{"compound": "NiPt12In3", "space_group": "P4/mmm", "method": "r²SCAN", "formation energy [eV per atom]": -0.33}
{"compound": "scandium rhodium germanide (ScRh₂Ge)", "space_group": "Cmcm", "method": "r²SCAN", "formation energy [eV per atom]": -0.88}
{"compound": "C₁₅H₁₄N₂O₂", "space_group": "P1̄", "method": "r²SCAN+rVV10", "formation energy [eV per atom]": -0.10}
{"compound": "strontium bismuth oxide (Sr₄Bi₂O)", "space_group": "P2₁/m", "method": "r²SCAN+rVV10", "formation energy [eV per atom]": -1.65}
{"compound": "intermetallic MnFe", "space_group": "C2/m", "method": "r²SCAN", "formation energy [eV per atom]": 0.11}
{"compound": "intermetallic Sc₂CuIn", "space_group": "P4/mmm", "method": "r²SCAN", "formation energy [eV per atom]": -0.41}
{"compound": "barium gold antimonide (Ba₈Au₂Sb)", "space_group": "Cm", "method": "r²SCAN", "formation energy [eV per atom]": -0.53}
{"compound": "lithium dysprosium neptunium oxide (Li₂DyNpO₆)", "space_group": "R3̄", "method": "r²SCAN", "formation energy [eV per atom]": -2.88}